Simulation summary

Calculations on W_Hf in m-HfO2 (spin magnetic moments of 2 and 3 μB in charge states 0 and -1, respectively) with r2SCAN yield a mass-weighted structural difference ΔQ = (Σ mi ΔR_i²)^½ between charge states 0 and -1 of 3.69 amu^½ Å and a maximum atomic displacement between charge states 0 and -1 of 0.31 Å. With HSE06, we obtain for Se_N in β-Si3N4 (3-coordinate N site, mean N–Si bond length 1.74 Å, spin-only moments 1 μB (charge -2) and 0 μB (charge -3)) (remark: it has rearranged away from the named sites; one charge is never the lowest (negative U)) a mass-weighted structural difference ΔQ = (Σ mi ΔR_i²)^½ between charge states -2 and -3 of 7.07 amu^½ Å and a maximum atomic displacement between charge states -2 and -3 of 0.59 Å.